According to hybrid DFT (HSE06), a neutral scandium monovacancy (VSc) in ScAlN2 (space group P4/mmm) (32-atom simulation cell) (remark: doubtful) has a net spin moment of the cell of 0.250 μB and a largest spin moment on one atom of 0.044 μB.
At the DFT-PBE level, Ni2CuIn3 (space group Cmmm) shows a lattice constant a of 5.396 Å, a lattice constant b of 9.065 Å, a lattice constant c of 4.434 Å, a density of 8.046 g/cm³, a mean distance to the nearest neighbour of 2.651 Å and a mean distance from Cu to its 10 nearest neighbours of 2.687 Å.
At the DFT (r2SCAN) level, InAlPSb (11-20) (space group R3m) (thickness t = 10.8 Å) shows a mean distance to the nearest neighbour of 2.470 Å, a distance between the film's outermost nuclei of 9.295 Å and a shortest distance between two atoms of 2.302 Å.
At the PBE+D3 level, the (110) surface of stishovite (SiO2) (space group P42/mnm) (12.0 Å film) shows an ionization energy of 7.99 eV. Experimentally, SiO2 (amorphous) has an ionisation energy of 9.4 eV.
According to DFT (LDA), silver substituting for lead (AgPb) (site 3 of 3) in Pb5SnSe6 (space group P2/m) (site fraction 1/10) has a substitution energy of 1.22 eV.
According to DFT-PBE, iron palladium (FePd) (space group R-3m) has a lattice constant a of 2.716 Å and a lattice constant c of 13.05 Å.
According to PBE+D3(BJ), NbWReS6 (space group Cm) (remark: doubtful) has a mean electron effective mass of 1.53 m_e.
At the rev-vdW-DF2 level, a two-dimensional (2D) nanosheet of WMoTe3Se (remark: doubtful: it includes the strain energy of another functional's geometry) shows an energy of mixing from WMoSe4 and WMoTe4 as such sheets of 13.20 meV/atom.
According to optB88-vdW, CuInAl (space group Amm2) has a density of states within about 0.4 eV of the Fermi level of 0.352 states/eV per atom.
At the DFT (r2SCAN) level, TaTi2Si3C6 (space group P3m1) shows a lattice constant a of 3.199 Å and a lattice constant c of 16.07 Å.
According to DFT-PBE, NbW2Si6 (space group C2/m) has a lattice constant a of 12.18 Å, a lattice constant b of 4.592 Å, a lattice constant c of 4.607 Å, a density of 8.268 g/cm³, a mean distance to the nearest neighbour of 2.646 Å and a β of the conventional cell of 101.1 °.
At the DFT (LDA) level, chlorine substituting for selenium (ClSe) in MoSSe (space group P-6m2) (site fraction 1/8) (remark: doubtful: it includes the strain energy of another functional's geometry) shows a substitution energy of 0.31 eV.
According to DFT-PBEsol, Ga2AlAs3 (space group Imm2) has a formation energy of -0.35 eV/atom.
According to DFT-PBEsol, zincblende SiGe (110) (H-terminated 9.8 Å slab) has a calculated smallest direct gap of 0.982 eV.
At the PBE+rVV10L level, YBi2SbS6 (space group Cm) shows a hole mass (harmonic mean over directions) of 0.934 m_e.
According to DFT (LDA), lead substituting for tin (PbSn) (next to 4 Sn) in SiSn (space group P3m1) (site fraction 1/12) has a density of states within about 0.4 eV of the Fermi level of 0.138 states/eV per atom.
According to DFT-PBEsol, W4Mo3 (110) (space group I4/mmm) (thickness t = 8.9 Å) (remark: doubtful) has a density of states within about 0.2 eV of the Fermi level of 0.840 states/eV per atom.
According to DFT (LDA), arsenic substituting for sulfur (AsS) (site 3 of 3) in TiMoS3Se (space group P3m1) (site fraction 1/12) has a density of states within about 0.4 eV of the Fermi level of 0.363 states/eV per atom.
According to DFT-PBE, cadmium substituting for indium (CdIn) in InAlAsSb (space group Pmm2) (site fraction 1/8) has a calculated gap between filled and empty levels of 0.000 eV.
At the DFT (LDA) level, sulfur substituting for antimony (SSb) (next to 4 Al) in GaAl4Sb5 (space group Cm) (site fraction 1/15) (remark: doubtful: it includes the strain energy of another functional's geometry) shows a substitution energy of -0.39 eV.
At the DFT (r2SCAN) level, SrAlSi (space group P-6m2) shows a density of states within about 0.4 eV of the Fermi level of 0.360 states/eV per atom.
According to DFT (r2SCAN), gallium substituting for cadmium (GaCd) (next to 3 S and 1 Se) in Cd3S2Se (space group P3m1) (x_Ga = 8.33%) has a lattice constant a of 4.207 Å, a lattice constant c of 10.31 Å, a mean distance from the doped site to its 4 nearest neighbours of 2.419 Å and a change in volume per atom of -0.581 %.
According to DFT-PBEsol, a neutral oxygen monovacancy (VO) (next to 2 Sn) in Ba2ZrSnO6 (space group P4/mmm) (supercell size: 30 atoms, reference: pure elements) has a formation energy of 4.51 eV.
At the AM05 level, Cs3SrPb2Cl9 (space group P-3m1) (remark: doubtful: it includes the strain energy of another functional's geometry) shows an energy of mixing from CsPbCl3 and CsSrCl3 in the Pm-3m structure of 5.033 meV/atom.